AsIZn2 (space group R-3m)
functional: DFT (PBE)
mean atomic volume: 23.3 Å³ per atom